Simulation summary

When Sr<sub>4</sub>MgAsP<sub>7</sub> (Cm) is calculated with optB88-vdW (remark: doubtful: it includes the strain energy of another functional's geometry), the energy relative to the composition-weighted average of Sr<sub>5</sub>AsP<sub>7</sub> and Mg<sub>5</sub>AsP<sub>7</sub> in their Cm forms is 5.918 meV atom⁻¹.